Formula & Space group & System & measured & Functional & Remark & Result \\
\hline
cubic W5Mo3 & #229 & - & - & DFT-LDA & doubtful & density of electronic states g(E) within roughly 0.2 eV on either side of the Fermi level 0.499 states/eV per atom \\
cubic YMgLa2 & #225 & fixed CaMgLa2 cell & - & optB88-vdW & - & density of electronic states g(E) within roughly 0.2 eV on either side of the Fermi level 1.423 states/eV per atom; average band velocity magnitude at EF 2.821 10⁵ m/s \\
tetragonal dimanganese phosphide (Mn2P) & #140 & - & - & optB86b-vdW & - & density of electronic states g(E) within roughly 0.2 eV on either side of the Fermi level 1.204 states/eV per atom \\
Mg3Y3PdSi2 & P-62m & - & - & SCAN & - & density of electronic states g(E) within roughly 0.2 eV on either side of the Fermi level 0.350 states/eV per atom \\
trigonal TiMoSSe3 & #156 & (0001)-plane biaxial strain: +1.6%, cell clamped out of plane & - & DFT-LDA & - & density of electronic states g(E) within roughly 0.2 eV on either side of the Fermi level 0.365 states/eV per atom; ΔE vs. the undeformed cell 6.759 meV per atom; avg. in-plane stress (+ = tension) 3.317 GPa \\
tetragonal BaMgZnGa2 & #119 & - & - & DFT-LDA & - & density of electronic states g(E) within roughly 0.2 eV on either side of the Fermi level 0.465 states/eV per atom \\
tetragonal TaTi3 & #139 & - & - & DFT (PBEsol) & - & density of electronic states g(E) within roughly 0.2 eV on either side of the Fermi level 1.592 states/eV per atom; average band velocity magnitude at EF 2.741 10⁵ m/s; ħω_p (directional average) 5.344 eV; Drude plasma frequency for light polarized in the basal plane 5.045 eV; intraband plasma energy for polarisation parallel to the c axis 5.896 eV; bulk resistivity × MFP, directional mean 6.130 10⁻¹⁶ Ω m² \\
tetragonal NbNi & #123 & fixed VNi cell & - & DFT-LDA & - & density of electronic states g(E) within roughly 0.2 eV on either side of the Fermi level 0.576 states/eV per atom; average band velocity magnitude at EF 6.068 10⁵ m/s; highest spin moment of any atom 0.000 μB \\
cubic MgSc2Al & #225 & fixed MgY2Al cell & - & r2SCAN meta-GGA & - & density of electronic states g(E) within roughly 0.2 eV on either side of the Fermi level 0.763 states/eV per atom; average band velocity magnitude at EF 3.291 10⁵ m/s; ħω_p (directional average) 3.223 eV; bulk resistivity × MFP, directional mean 17.80 10⁻¹⁶ Ω m² \\
FeGe2 & I4/mcm & +2.4% biaxial strain in the (110) plane & unstrained FeGe2 (I4/mcm): ordered moment = 1 μB (for Fe, 4.2 K, approximate) & HSE06 hybrid DFT & - & density of electronic states g(E) within roughly 0.2 eV on either side of the Fermi level 0.263 states/eV per atom; spin polarisation near the Fermi level 23.20 %; highest spin moment of any atom 2.821 μB \\
AgCu & P4/nmm & on the lattice of RhCu & - & r2SCAN meta-GGA & - & density of electronic states g(E) within roughly 0.2 eV on either side of the Fermi level 0.246 states/eV per atom \\
HfTiNi2Ge4 & P4mm & at 10 GPa & - & PBEsol+SOC & - & density of electronic states g(E) within roughly 0.2 eV on either side of the Fermi level 0.649 states/eV per atom \\